Relaxed structures from a DFT study of interstitial F at the coincidence interface of tetragonal MoSi2(110) with two sheets of graphene

They can include metastable forms and reference structures, such as a clean host or a free molecule. Learned potentials proposed many of the starting structures, and made any amorphous part.

A periodic cell (FMo27Si54), relaxed in r2SCAN+rVV10:
82
Lattice="9.5909 0 0 0 9.5909 0 4.7955 4.7955 11.7096" pbc="T T T"
Si 1.768 1.686 0.345
Si 7.916 7.834 0.347
Si 1.723 7.883 0.328
Si 4.84 1.564 0.371
Si 7.871 1.735 0.375
Si 1.633 4.764 0.372
Si 4.831 4.774 0.359
Si 8.042 4.766 0.371
Si 4.842 7.973 0.372
F 9.444 9.738 0.768
Si 9.63 3.124 1.705
Si 3.261 3.191 1.713
Si 6.4 3.206 1.728
Si 6.413 6.343 1.714
Si 3.252 6.354 1.702
Si 9.633 6.392 1.7
Si 3.214 9.564 1.7
Si 6.482 9.566 1.705
Si 9.662 9.537 2.313
Mo 1.668 1.593 3.032
Mo 4.837 1.572 2.985
Mo 1.643 4.766 2.985
Mo 4.834 4.771 2.987
Mo 8.034 4.768 2.985
Mo 1.667 7.939 3.015
Mo 8.012 7.937 3.033
Mo 4.84 7.963 2.985
Mo 8.002 1.604 3.055
Si 3.251 3.179 4.285
Si 6.427 3.179 4.288
Si 9.636 3.193 4.292
Si 9.636 6.341 4.288
Si 3.253 6.352 4.284
Si 6.426 6.355 4.285
Si 3.264 9.561 4.288
Si 6.413 9.561 4.292
Si 9.614 9.582 4.522
Si 4.84 4.766 5.601
Si 8.036 4.767 5.605
Si 11.236 4.766 5.604
Si 8.018 7.942 5.626
Si 11.252 7.945 5.622
Si 4.84 7.961 5.604
Si 4.839 11.161 5.604
Si 8.014 11.184 5.631
Si 11.255 11.179 5.626
Mo 3.233 3.16 6.872
Mo 6.448 3.158 6.869
Mo 9.638 3.171 6.9
Mo 3.236 6.37 6.877
Mo 6.447 6.373 6.871
Mo 9.638 6.363 6.898
Mo 3.243 9.559 6.898
Mo 6.435 9.559 6.901
Mo 9.637 9.56 6.925
Si 4.841 4.765 8.104
Si 8.04 4.766 8.167
Si 11.238 4.766 8.171
Si 4.84 7.959 8.171
Si 8.032 7.958 8.178
Si 11.24 7.957 8.178
Si 4.84 11.157 8.168
Si 8.033 11.164 8.178
Si 11.239 11.165 8.178
Si 6.439 6.351 9.468
Si 9.636 6.37 9.499
Si 12.842 6.356 9.489
Si 6.442 9.561 9.501
Si 9.629 9.568 9.499
Si 12.827 9.56 9.5
Si 6.438 12.76 9.456
Si 9.635 12.755 9.501
Si 12.847 12.758 9.47
Mo 4.878 4.731 10.529
Mo 8.046 4.772 10.801
Mo 11.259 4.772 10.798
Mo 4.834 7.939 10.798
Mo 8.048 7.98 10.779
Mo 11.21 7.987 10.776
Mo 11.216 11.148 10.779
Mo 4.833 11.153 10.801
Mo 8.043 11.154 10.782

A periodic cell (FMo27Si54), relaxed in r2SCAN+rVV10:
82
Lattice="9.5909 0 0 0 9.5909 0 4.7955 4.7955 11.7096" pbc="T T T"
Mo 6.386 -0.001 0
Mo 9.585 9.591 0.024
Si 1.553 1.698 1.224
Si 4.826 1.734 1.219
Si 1.553 7.892 1.224
Si 4.826 7.857 1.219
Si 7.971 1.628 1.269
Si 1.594 4.795 1.275
Si 4.786 4.795 1.276
Si 7.982 4.795 1.272
Si 7.971 7.962 1.269
Si 3.796 9.591 2.397
Si 3.185 3.193 2.608
Si 6.395 3.215 2.618
Si 9.568 3.227 2.613
Si 3.185 6.397 2.608
Si 6.395 6.375 2.619
Si 9.568 6.364 2.613
Si 6.436 9.59 2.617
Si 9.401 9.591 2.597
F 2.214 9.59 2.961
Mo 4.802 1.627 3.914
Mo 7.957 1.61 3.902
Mo 4.796 4.795 3.901
Mo 7.977 4.795 3.905
Mo 11.18 4.795 3.889
Mo 4.802 7.963 3.914
Mo 7.956 7.98 3.902
Mo 11.144 1.755 3.951
Mo 11.145 7.834 3.951
Si 3.185 3.222 5.202
Si 6.392 3.217 5.203
Si 9.564 3.211 5.211
Si 3.186 6.368 5.203
Si 6.392 6.373 5.203
Si 9.563 6.379 5.211
Si 6.389 9.591 5.203
Si 9.633 9.591 5.15
Si 3.215 9.591 5.263
Si 4.787 4.795 6.525
Si 7.983 4.795 6.528
Si 11.178 4.795 6.53
Si 4.792 7.978 6.528
Si 7.988 7.993 6.515
Si 11.173 7.975 6.51
Si 4.792 11.203 6.528
Si 7.988 11.188 6.515
Si 11.173 11.205 6.509
Mo 9.576 3.203 7.81
Mo 12.784 3.205 7.813
Mo 6.386 6.393 7.809
Mo 9.576 6.387 7.81
Mo 12.785 6.384 7.813
Mo 6.386 9.591 7.798
Mo 9.585 9.591 7.796
Mo 12.781 9.591 7.798
Mo 6.386 12.788 7.809
Si 4.787 4.795 9.101
Si 7.984 4.795 9.09
Si 11.181 4.795 9.091
Si 4.785 7.99 9.083
Si 7.989 7.997 9.079
Si 11.181 7.988 9.076
Si 4.785 11.191 9.083
Si 7.989 11.184 9.079
Si 11.181 11.193 9.076
Si 6.392 6.387 10.412
Si 9.585 6.39 10.399
Si 12.78 6.387 10.413
Si 6.378 9.59 10.396
Si 9.585 9.591 10.389
Si 12.78 9.59 10.392
Si 6.393 12.794 10.412
Si 9.585 12.79 10.399
Si 12.78 12.793 10.413
Mo 8.013 4.795 11.696
Mo 7.993 8.013 11.68
Mo 11.192 8.007 11.687
Mo 14.367 8.005 11.687
Mo 7.993 11.168 11.68
Mo 11.192 11.174 11.687
Mo 14.367 11.176 11.687

A periodic cell (FMo27Si54), relaxed in r2SCAN+rVV10:
82
Lattice="9.5909 0 0 0 9.5909 0 4.7955 4.7955 11.7096" pbc="T T T"
Mo 3.357 3.24 0.047
Mo 9.436 3.24 0.047
Mo 6.396 6.407 0.001
Mo 3.228 9.583 0.01
Mo 9.564 9.582 0.01
Si 1.6 4.751 1.246
Si 4.823 1.607 1.298
Si 7.969 1.608 1.298
Si 4.812 4.821 1.307
Si 7.98 4.821 1.307
Si 1.6 7.995 1.299
Si 4.818 7.992 1.299
Si 7.974 7.992 1.299
Si 1.6 1.579 1.359
Si 3.216 3.211 2.606
Si 6.396 3.206 2.626
Si 9.577 3.211 2.605
Si 3.198 6.396 2.611
Si 6.396 6.401 2.624
Si 9.594 6.396 2.611
Si 3.213 9.592 2.624
Si 6.396 9.598 2.621
Si 9.579 9.592 2.624
Mo 1.601 1.603 3.894
Mo 1.601 4.799 3.893
Mo 4.804 4.808 3.906
Mo 7.988 4.808 3.906
Mo 1.6 7.998 3.894
Mo 4.798 7.998 3.905
Mo 7.994 7.998 3.905
Mo 4.807 11.191 3.909
Mo 7.986 11.191 3.909
Si 3.203 3.203 5.172
Si 6.396 3.203 5.187
Si 9.589 3.203 5.172
Si 3.194 6.396 5.175
Si 6.396 6.399 5.186
Si 9.598 6.396 5.175
Si 3.201 9.599 5.179
Si 6.396 9.597 5.197
Si 9.591 9.6 5.179
Si 4.801 4.799 6.495
Si 7.992 4.799 6.495
Si 11.192 4.799 6.485
Si 4.804 7.992 6.507
Si 7.988 7.991 6.507
Si 11.192 8.006 6.492
Si 4.804 11.195 6.509
Si 7.989 11.195 6.509
Si 11.192 11.195 6.488
Mo 6.396 3.203 7.805
Mo 9.608 3.192 7.783
Mo 12.775 3.192 7.783
Mo 6.396 6.37 7.791
Mo 9.614 6.391 7.776
Mo 12.769 6.391 7.776
Mo 3.186 9.608 7.782
Mo 6.396 9.594 7.829
Mo 9.606 9.608 7.782
Si 4.663 4.763 9.024
Si 8.129 4.763 9.024
Si 4.698 8.035 9.029
Si 8.095 8.035 9.029
Si 11.191 4.803 9.082
Si 11.192 7.994 9.08
Si 4.767 11.208 9.074
Si 8.025 11.208 9.074
Si 11.191 11.198 9.077
Si 6.396 5.793 10.203
Si 9.59 6.404 10.414
Si 12.793 6.404 10.413
Si 9.623 9.612 10.418
Si 12.76 9.612 10.418
Si 6.396 9.779 10.403
Si 6.396 12.744 10.422
Si 9.612 12.784 10.424
Si 12.771 12.784 10.424
F 6.397 7.375 10.766
Mo 11.192 8 11.695
Mo 8.007 11.223 11.707
Mo 14.376 11.223 11.707
Mo 11.191 14.383 11.707

A periodic cell (FMo27Si54), relaxed in r2SCAN+rVV10:
82
Lattice="9.5909 0 0 0 9.5909 0 4.7955 4.7955 11.7096" pbc="T T T"
Si 1.585 1.611 1.285
Si 4.77 1.593 1.28
Si 7.965 1.609 1.267
Si 1.579 4.791 1.265
Si 4.775 4.791 1.266
Si 7.971 4.791 1.27
Si 1.584 7.972 1.286
Si 4.77 7.99 1.28
Si 7.965 7.974 1.267
Si 9.542 9.587 2.532
Si 3.194 3.207 2.584
Si 6.365 3.213 2.592
Si 9.572 3.218 2.592
Si 3.194 6.375 2.584
Si 6.365 6.369 2.592
Si 9.572 6.364 2.593
Si 3.125 9.587 2.644
Si 6.368 9.586 2.591
Mo 1.614 1.752 3.844
Mo 1.614 7.831 3.844
Mo 4.801 1.607 3.893
Mo 7.956 1.623 3.88
Mo 4.78 4.791 3.889
Mo 7.961 4.791 3.894
Mo 11.169 4.791 3.905
Mo 4.801 7.976 3.893
Mo 7.955 7.959 3.881
F 10.544 9.587 4.835
Si 3.19 3.222 5.182
Si 6.362 3.212 5.176
Si 9.573 3.189 5.187
Si 3.189 6.36 5.182
Si 6.362 6.371 5.177
Si 9.573 6.393 5.187
Si 3.357 9.587 5.198
Si 6.322 9.587 5.178
Si 8.962 9.586 5.397
Si 4.776 4.791 6.523
Si 7.972 4.791 6.518
Si 11.163 4.791 6.52
Si 4.786 7.958 6.526
Si 4.786 11.216 6.526
Si 7.932 7.854 6.576
Si 11.205 7.889 6.571
Si 7.931 11.32 6.576
Si 11.204 11.285 6.571
Mo 6.361 3.208 7.817
Mo 9.559 3.214 7.824
Mo 12.777 3.205 7.818
Mo 6.361 6.374 7.818
Mo 9.56 6.369 7.824
Mo 12.777 6.377 7.818
Mo 6.371 9.587 7.795
Mo 9.539 9.587 7.809
Mo 12.763 9.587 7.772
Si 4.773 4.791 9.112
Si 7.968 4.791 9.115
Si 11.175 4.792 9.109
Si 4.773 7.994 9.091
Si 7.968 7.991 9.105
Si 11.16 7.995 9.093
Si 4.773 11.18 9.091
Si 7.968 11.182 9.105
Si 11.16 11.179 9.093
Si 6.372 6.394 10.428
Si 9.565 6.385 10.426
Si 12.768 6.392 10.421
Si 6.372 9.587 10.414
Si 9.568 9.587 10.414
Si 12.765 9.587 10.404
Si 6.372 12.779 10.428
Si 9.564 12.788 10.426
Si 12.768 12.781 10.421
Mo 7.977 7.995 11.695
Mo 11.167 7.989 11.696
Mo 14.359 7.997 11.692
Mo 7.977 11.179 11.694
Mo 11.167 11.185 11.696
Mo 14.359 11.176 11.692
Mo 7.968 14.382 11.708
Mo 11.167 14.382 11.707
Mo 14.363 14.382 11.707

A periodic cell (FMo27Si54), relaxed in r2SCAN+rVV10:
82
Lattice="9.5909 0 0 0 9.5909 0 4.7955 4.7955 11.7096" pbc="T T T"
Mo 3.041 0.053 0.047
Mo 6.553 0.052 0.047
Mo 0.001 3.22 0.001
Mo 3.169 6.395 0.01
Mo 6.424 6.395 0.01
Si 4.797 1.563 1.246
Si 1.586 1.633 1.306
Si 8.008 1.634 1.306
Si 1.579 4.805 1.299
Si 4.796 4.808 1.299
Si 8.014 4.805 1.298
Si 1.574 8.011 1.298
Si 8.019 8.011 1.298
Si 4.797 7.982 1.359
Si 3.2 3.209 2.611
Si 6.394 3.209 2.611
Si 9.592 3.214 2.624
Si 3.184 6.405 2.624
Si 6.41 6.405 2.624
Si 9.592 6.41 2.62
Si 3.182 9.615 2.605
Si 6.412 9.615 2.605
Si 9.592 9.61 2.626
Mo 4.797 1.612 3.892
Mo 8 1.621 3.906
Mo 11.185 1.621 3.906
Mo 1.599 4.811 3.904
Mo 4.797 4.811 3.894
Mo 7.994 4.811 3.904
Mo 4.797 8.007 3.894
Mo 8.003 8.003 3.909
Mo 11.182 8.003 3.909
Si 3.203 3.208 5.174
Si 6.391 3.208 5.174
Si 9.592 3.212 5.186
Si 3.196 6.412 5.179
Si 6.397 6.412 5.179
Si 9.592 6.409 5.196
Si 3.194 9.607 5.172
Si 6.399 9.607 5.172
Si 9.592 9.606 5.187
Si 4.797 4.819 6.491
Si 8 4.804 6.507
Si 11.185 4.804 6.507
Si 4.797 8.007 6.488
Si 8 8.008 6.509
Si 11.185 8.008 6.509
Si 4.797 11.202 6.485
Si 7.997 11.203 6.495
Si 11.188 11.203 6.495
Mo 3.22 3.203 7.776
Mo 6.374 3.203 7.776
Mo 3.211 6.42 7.782
Mo 6.382 6.42 7.782
Mo 9.592 6.407 7.829
Mo 3.214 9.596 7.783
Mo 6.38 9.596 7.783
Mo 9.592 9.606 7.805
Mo 9.592 12.774 7.791
Si 7.894 4.848 9.029
Si 11.291 4.848 9.029
Si 7.859 11.166 9.024
Si 11.325 11.166 9.024
Si 4.797 4.807 9.08
Si 4.797 8.011 9.077
Si 7.963 8.021 9.074
Si 11.221 8.021 9.074
Si 4.797 11.206 9.082
Si 9.592 12.197 10.202
Si 6.365 6.424 10.418
Si 12.819 6.424 10.418
Si 9.592 6.592 10.403
Si 6.377 9.597 10.424
Si 9.592 9.557 10.422
Si 12.808 9.597 10.424
Si 6.399 12.808 10.413
Si 12.786 12.807 10.413
F 9.593 13.779 10.766
Mo 4.797 4.812 11.695
Mo 7.981 8.036 11.707
Mo 11.203 8.036 11.707
Mo 4.797 11.196 11.707

A periodic cell (FMo27Si54), relaxed in r2SCAN+rVV10:
82
Lattice="9.5909 0 0 0 9.5909 0 4.7955 4.7955 11.7096" pbc="T T T"
Mo 6.392 0.015 0.008
F 1.596 0.64 0.938
Si 4.79 1.611 1.29
Si 7.994 1.611 1.29
Si 4.812 4.822 1.28
Si 7.971 4.822 1.279
Si 1.596 4.862 1.281
Si 1.596 7.828 1.3
Si 4.823 7.994 1.285
Si 7.96 7.994 1.285
Si 1.596 2.222 1.5
Si 6.392 3.212 2.621
Si 3.225 6.398 2.629
Si 6.392 6.408 2.626
Si 9.558 6.398 2.629
Si 6.392 9.612 2.623
Si 3.33 3.252 2.679
Si 9.454 3.253 2.679
Si 3.294 9.571 2.674
Si 9.489 9.571 2.674
Mo 4.814 1.625 3.927
Mo 7.969 1.625 3.927
Mo 11.187 1.645 3.912
Mo 1.596 4.812 3.898
Mo 4.809 4.823 3.92
Mo 7.975 4.823 3.92
Mo 1.596 8.012 3.874
Mo 4.806 7.999 3.921
Mo 7.977 7.998 3.921
Si 3.192 3.216 5.208
Si 6.392 3.217 5.218
Si 9.591 3.216 5.208
Si 3.189 6.411 5.194
Si 6.392 6.412 5.215
Si 9.594 6.411 5.194
Si 3.188 9.615 5.196
Si 6.391 9.6 5.212
Si 9.595 9.615 5.196
Si 4.789 4.812 6.531
Si 7.995 4.812 6.531
Si 11.187 4.812 6.516
Si 4.791 8.007 6.524
Si 7.993 8.007 6.524
Si 11.187 8.01 6.507
Si 4.798 11.211 6.529
Si 7.986 11.211 6.529
Si 11.187 11.207 6.517
Mo 6.392 3.216 7.811
Mo 9.595 3.207 7.797
Mo 12.779 3.207 7.797
Mo 6.392 6.412 7.809
Mo 9.598 6.415 7.795
Mo 12.777 6.416 7.795
Mo 3.194 9.608 7.799
Mo 6.392 9.608 7.809
Mo 9.589 9.608 7.799
Si 4.776 4.804 9.098
Si 8.006 4.804 9.098
Si 11.187 4.809 9.077
Si 4.779 8.014 9.079
Si 8.004 8.014 9.079
Si 11.187 8.008 9.083
Si 4.794 11.21 9.092
Si 7.989 11.21 9.092
Si 11.187 11.205 9.079
Si 6.392 6.437 10.345
Si 9.614 6.407 10.405
Si 12.76 6.408 10.405
Si 6.392 9.611 10.404
Si 9.61 9.614 10.405
Si 12.765 9.614 10.405
Si 9.603 12.785 10.397
Si 12.771 12.785 10.397
Si 6.392 12.855 10.457
Mo 8.148 4.774 11.657
Mo 14.226 4.775 11.656
Mo 8.019 8.024 11.693
Mo 11.187 8.018 11.706
Mo 14.355 8.024 11.693
Mo 8.002 11.179 11.706
Mo 11.187 11.199 11.702
Mo 14.372 11.178 11.706

A periodic cell (FMo27Si54), relaxed in r2SCAN+rVV10:
82
Lattice="9.5909 0 0 0 9.5909 0 4.7955 4.7955 11.7096" pbc="T T T"
Mo 3.216 0.017 0.009
Mo 6.372 0.033 0.022
Mo 3.196 3.201 0.014
Mo 6.377 3.201 0.009
Mo 3.217 6.386 0.01
Mo 6.371 6.369 0.022
Mo 0.028 0.162 0.059
Mo 0.029 6.24 0.059
Si 1.609 1.617 1.319
Si 4.781 1.623 1.31
Si 7.987 1.629 1.31
Si 1.609 4.785 1.319
Si 4.781 4.779 1.311
Si 7.987 4.774 1.31
Si 1.539 7.996 1.258
Si 4.784 7.996 1.311
Si 7.958 7.997 1.371
Si 3.19 3.201 2.636
Si 6.387 3.201 2.633
Si 9.586 3.201 2.638
Si 3.185 6.399 2.623
Si 6.381 6.384 2.636
Si 9.591 6.382 2.617
Si 3.185 9.594 2.623
Si 6.381 9.609 2.636
Si 9.591 9.612 2.617
Mo 4.787 1.603 3.916
Mo 7.979 1.612 3.921
Mo 11.188 1.609 3.918
Mo 4.787 4.799 3.917
Mo 7.979 4.79 3.921
Mo 11.188 4.793 3.918
Mo 4.787 7.996 3.906
Mo 7.983 7.997 3.906
Mo 11.179 7.997 3.904
Si 3.188 3.201 5.198
Si 6.385 3.201 5.208
Si 9.582 3.201 5.199
Si 3.184 6.403 5.186
Si 6.388 6.396 5.191
Si 9.583 6.394 5.184
Si 3.184 9.591 5.186
Si 6.388 9.597 5.191
Si 9.583 9.599 5.184
Si 4.781 4.793 6.519
Si 7.984 4.794 6.521
Si 11.179 4.797 6.507
Si 4.795 7.997 6.503
Si 7.984 7.996 6.5
Si 11.179 7.996 6.497
Si 4.781 11.2 6.519
Si 7.984 11.199 6.521
Si 11.179 11.196 6.507
Mo 9.582 3.201 7.817
Mo 12.751 3.201 7.803
Mo 6.396 6.411 7.794
Mo 9.572 6.414 7.795
Mo 12.77 6.42 7.788
Mo 6.396 9.582 7.794
Mo 9.572 9.58 7.795
Mo 12.771 9.574 7.788
Mo 6.383 12.792 7.841
Si 4.824 4.9 9.041
Si 11.142 4.934 9.037
Si 4.824 11.094 9.041
Si 11.142 11.059 9.037
Si 7.997 4.83 9.086
Si 4.783 7.997 9.092
Si 7.986 7.997 9.089
Si 11.182 7.997 9.093
Si 7.997 11.163 9.086
Si 12.174 12.792 10.214
Si 6.401 6.428 10.43
Si 9.573 6.417 10.436
Si 12.784 6.395 10.425
Si 6.401 9.565 10.43
Si 9.573 9.576 10.436
Si 12.784 9.598 10.425
Si 6.569 12.791 10.414
Si 9.533 12.792 10.434
F 13.756 12.792 10.779
Mo 14.379 7.997 11.707

A periodic cell (FMo27Si54), relaxed in r2SCAN+rVV10:
82
Lattice="9.5909 0 0 0 9.5909 0 4.7955 4.7955 11.7096" pbc="T T T"
Mo 9.597 3.193 0.032
Mo 0.006 9.585 0.008
Si 1.704 4.753 1.232
Si 7.898 4.753 1.232
Si 1.739 8.025 1.227
Si 7.864 8.025 1.227
Si 1.635 1.579 1.277
Si 4.801 1.59 1.28
Si 7.967 1.58 1.277
Si 4.801 4.794 1.283
Si 4.801 7.985 1.285
Si 9.597 6.995 2.405
Si 9.597 3.007 2.606
Si 3.233 3.175 2.621
Si 6.37 3.175 2.621
Si 3.2 6.383 2.616
Si 6.403 6.383 2.616
Si 3.222 9.594 2.627
Si 6.381 9.594 2.627
Si 9.597 9.634 2.625
F 9.597 5.412 2.968
Mo 4.801 4.787 3.898
Mo 1.633 8 3.922
Mo 4.801 7.994 3.91
Mo 7.969 8 3.923
Mo 1.617 11.155 3.911
Mo 4.801 11.176 3.914
Mo 7.986 11.155 3.91
Mo 1.761 4.752 3.959
Mo 7.841 4.752 3.959
Si 3.217 3.171 5.219
Si 6.386 3.172 5.219
Si 9.597 3.241 5.159
Si 3.228 6.384 5.211
Si 6.374 6.384 5.211
Si 3.223 9.591 5.211
Si 6.379 9.591 5.211
Si 9.597 9.587 5.212
Si 9.596 6.413 5.272
Si 4.801 4.786 6.539
Si 7.982 4.78 6.518
Si 11.212 4.781 6.518
Si 4.801 7.985 6.533
Si 7.984 7.99 6.536
Si 11.21 7.99 6.537
Si 4.801 11.182 6.537
Si 7.999 11.186 6.524
Si 11.194 11.186 6.524
Mo 3.212 6.392 7.821
Mo 6.391 6.392 7.821
Mo 9.597 6.389 7.807
Mo 3.203 9.585 7.817
Mo 6.399 9.585 7.817
Mo 9.597 9.585 7.806
Mo 3.209 12.775 7.819
Mo 6.394 12.775 7.819
Mo 9.596 12.783 7.805
Si 4.801 4.789 9.1
Si 7.994 4.789 9.085
Si 11.199 4.789 9.085
Si 4.801 7.986 9.109
Si 7.996 7.984 9.091
Si 11.197 7.984 9.091
Si 4.801 11.183 9.099
Si 8.003 11.188 9.087
Si 11.19 11.188 9.087
Si 6.394 6.388 10.422
Si 9.597 6.388 10.401
Si 12.8 6.388 10.422
Si 6.394 9.591 10.42
Si 9.597 9.576 10.404
Si 12.8 9.591 10.42
Si 6.397 12.783 10.408
Si 9.597 12.784 10.398
Si 12.797 12.783 10.408
Mo 8.014 4.8 11.695
Mo 11.18 4.8 11.696
Mo 8.011 7.975 11.695
Mo 11.182 7.975 11.695
Mo 4.801 11.212 11.704
Mo 8.02 11.192 11.689
Mo 11.174 11.192 11.689

A periodic cell (FMo27Si54), relaxed in r2SCAN+rVV10:
82
Lattice="9.5909 0 0 0 9.5909 0 4.7955 4.7955 11.7096" pbc="T T T"
Mo 3.2 9.585 0.001
F 7.995 0.619 0.931
Si 1.598 1.59 1.282
Si 4.802 1.591 1.282
Si 1.62 4.801 1.272
Si 4.78 4.801 1.271
Si 7.995 4.841 1.273
Si 7.996 7.806 1.293
Si 1.632 7.974 1.278
Si 4.769 7.973 1.278
Si 7.996 2.202 1.493
Si 3.2 3.191 2.614
Si 3.2 6.387 2.618
Si 6.366 6.377 2.621
Si 9.625 6.377 2.621
Si 3.2 9.591 2.616
Si 6.262 3.232 2.671
Si 9.729 3.232 2.671
Si 6.297 9.55 2.666
Si 9.694 9.55 2.667
Mo 7.995 1.623 3.904
Mo 1.617 4.802 3.913
Mo 4.783 4.802 3.913
Mo 7.995 4.792 3.89
Mo 1.614 7.977 3.913
Mo 4.786 7.977 3.913
Mo 7.995 7.991 3.866
Mo 1.623 11.194 3.92
Mo 4.777 11.195 3.92
Si 3.2 3.196 5.211
Si 6.4 3.195 5.2
Si 9.591 3.195 5.2
Si 3.2 6.391 5.208
Si 6.403 6.39 5.187
Si 9.588 6.39 5.187
Si 3.2 9.579 5.204
Si 6.403 9.594 5.188
Si 9.588 9.594 5.188
Si 4.803 4.791 6.524
Si 7.995 4.791 6.509
Si 11.188 4.791 6.524
Si 4.801 7.986 6.517
Si 7.995 7.989 6.499
Si 11.19 7.986 6.517
Si 4.794 11.19 6.521
Si 7.995 11.185 6.509
Si 11.197 11.189 6.521
Mo 3.2 6.391 7.801
Mo 6.406 6.394 7.787
Mo 9.585 6.395 7.787
Mo 3.2 9.587 7.802
Mo 6.397 9.587 7.791
Mo 9.594 9.587 7.791
Mo 3.2 12.786 7.803
Mo 6.403 12.777 7.79
Mo 9.588 12.777 7.79
Si 4.815 4.783 9.09
Si 7.995 4.788 9.069
Si 11.175 4.783 9.09
Si 4.812 7.993 9.072
Si 7.995 7.988 9.075
Si 11.178 7.993 9.072
Si 4.797 11.189 9.085
Si 7.995 11.184 9.071
Si 11.193 11.189 9.085
Si 12.791 6.415 10.337
Si 6.423 6.386 10.397
Si 9.568 6.387 10.397
Si 6.418 9.593 10.397
Si 9.573 9.593 10.397
Si 12.791 9.59 10.397
Si 6.411 12.764 10.389
Si 9.58 12.764 10.389
Si 12.791 12.834 10.449
Mo 4.956 14.345 11.649
Mo 11.034 14.346 11.648
Mo 4.828 8.003 11.686
Mo 7.996 7.997 11.699
Mo 11.164 8.003 11.685
Mo 4.811 11.158 11.698
Mo 7.995 11.178 11.694
Mo 11.18 11.158 11.698

A periodic cell (FMo27Si54), relaxed in r2SCAN+rVV10:
82
Lattice="9.5909 0 0 0 9.5909 0 4.7955 4.7955 11.7096" pbc="T T T"
Mo 6.391 3.212 0.027
Mo 6.391 6.412 0.003
Si 4.693 1.653 1.227
Si 8.09 1.653 1.227
Si 4.658 7.972 1.223
Si 8.124 7.972 1.223
Si 1.596 1.612 1.278
Si 1.596 4.816 1.276
Si 4.762 4.826 1.273
Si 8.02 4.826 1.273
Si 1.596 8.012 1.28
Si 6.391 9.003 2.401
Si 3.164 3.23 2.616
Si 9.618 3.23 2.616
Si 6.391 3.397 2.601
Si 3.176 6.402 2.622
Si 6.391 6.362 2.62
Si 9.607 6.402 2.622
Si 3.197 9.613 2.611
Si 9.585 9.613 2.612
F 6.391 10.585 2.964
Mo 1.596 1.618 3.893
Mo 4.78 4.841 3.906
Mo 8.002 4.841 3.905
Mo 11.187 4.821 3.909
Mo 4.764 7.996 3.917
Mo 8.018 7.996 3.918
Mo 11.187 8.002 3.905
Mo 4.636 1.654 3.955
Mo 8.147 1.654 3.955
Si 3.18 3.235 5.214
Si 6.391 3.164 5.154
Si 9.602 3.235 5.214
Si 3.173 6.406 5.207
Si 6.391 6.409 5.207
Si 9.609 6.406 5.206
Si 3.169 9.613 5.206
Si 9.613 9.612 5.206
Si 6.391 9.584 5.266
Si 4.794 4.81 6.519
Si 7.989 4.81 6.519
Si 11.187 4.815 6.532
Si 4.779 8.006 6.531
Si 8.004 8.006 6.531
Si 11.187 8.011 6.528
Si 4.776 11.216 6.513
Si 8.007 11.216 6.513
Si 11.187 11.211 6.534
Mo 6.391 3.213 7.8
Mo 9.594 3.222 7.814
Mo 12.779 3.222 7.814
Mo 6.391 6.412 7.801
Mo 9.588 6.411 7.812
Mo 12.785 6.411 7.812
Mo 6.391 9.608 7.802
Mo 9.597 9.604 7.816
Mo 12.776 9.604 7.816
Si 4.797 4.809 9.082
Si 7.985 4.809 9.082
Si 11.187 4.813 9.094
Si 4.79 8.013 9.087
Si 7.992 8.013 9.087
Si 11.187 8.01 9.104
Si 4.788 11.208 9.08
Si 7.994 11.208 9.08
Si 11.187 11.207 9.095
Si 6.391 6.42 10.399
Si 9.594 6.405 10.415
Si 12.779 6.405 10.415
Si 6.391 9.608 10.396
Si 9.594 9.608 10.417
Si 12.779 9.609 10.417
Si 6.391 12.803 10.393
Si 9.591 12.804 10.403
Si 12.782 12.804 10.403
Mo 4.814 4.804 11.684
Mo 7.968 4.804 11.684
Mo 4.805 8.021 11.69
Mo 7.977 8.021 11.69
Mo 4.808 11.197 11.691
Mo 7.974 11.197 11.691
Mo 11.187 14.375 11.699

A periodic cell (FMo27Si54), relaxed in r2SCAN+rVV10:
82
Lattice="9.5909 0 0 0 9.5909 0 4.7955 4.7955 11.7096" pbc="T T T"
Mo 6.393 0.019 0.005
F 1.597 8.986 0.935
Si 4.823 1.631 1.282
Si 7.961 1.632 1.282
Si 1.596 1.799 1.298
Si 1.597 4.764 1.278
Si 4.812 4.804 1.276
Si 7.972 4.804 1.276
Si 4.79 8.015 1.287
Si 7.994 8.015 1.287
Si 1.597 7.404 1.498
Si 3.226 3.228 2.626
Si 6.393 3.217 2.623
Si 9.559 3.228 2.626
Si 6.392 6.413 2.619
Si 6.392 9.604 2.62
Si 3.33 6.373 2.676
Si 9.455 6.373 2.676
Si 3.295 9.646 2.671
Si 9.49 9.646 2.671
Mo 1.597 1.614 3.871
Mo 4.807 1.627 3.918
Mo 7.978 1.627 3.918
Mo 1.597 4.813 3.895
Mo 4.809 4.803 3.917
Mo 7.975 4.803 3.918
Mo 4.815 8.001 3.924
Mo 7.969 8.002 3.924
Mo 11.188 7.982 3.909
Si 3.189 3.215 5.191
Si 6.392 3.215 5.212
Si 9.595 3.215 5.191
Si 3.192 6.41 5.205
Si 6.392 6.41 5.215
Si 9.592 6.41 5.205
Si 3.189 9.603 5.193
Si 6.392 9.618 5.209
Si 9.596 9.603 5.193
Si 4.79 4.814 6.528
Si 7.995 4.814 6.528
Si 11.188 4.813 6.513
Si 4.799 8.006 6.526
Si 7.986 8.006 6.526
Si 11.188 8.01 6.514
Si 4.792 11.21 6.522
Si 7.993 11.21 6.521
Si 11.188 11.207 6.504
Mo 6.392 3.214 7.806
Mo 9.598 3.211 7.792
Mo 12.777 3.211 7.792
Mo 6.393 6.41 7.808
Mo 9.595 6.419 7.795
Mo 12.78 6.419 7.794
Mo 3.195 9.609 7.796
Mo 6.392 9.609 7.806
Mo 9.59 9.609 7.796
Si 4.777 4.822 9.095
Si 8.008 4.822 9.095
Si 11.188 4.817 9.074
Si 4.795 8.007 9.089
Si 7.989 8.007 9.089
Si 11.188 8.012 9.076
Si 4.78 11.203 9.077
Si 8.005 11.203 9.077
Si 11.188 11.209 9.08
Si 6.393 12.781 10.342
Si 9.603 6.431 10.394
Si 12.772 6.431 10.393
Si 6.392 9.606 10.401
Si 9.61 9.602 10.402
Si 12.766 9.602 10.402
Si 9.615 12.809 10.402
Si 12.761 12.809 10.402
Si 6.392 6.361 10.454
Mo 8.148 4.85 11.653
Mo 14.227 4.851 11.653
Mo 8.003 8.038 11.703
Mo 11.188 8.017 11.699
Mo 14.372 8.038 11.702
Mo 8.019 11.193 11.691
Mo 11.188 11.199 11.703
Mo 14.356 11.193 11.691
